Simulation summary

When YAuGe (P63mc) is calculated with r2SCAN meta-GGA, the total magnetic moment per atom is 0.0 μ_B/atom.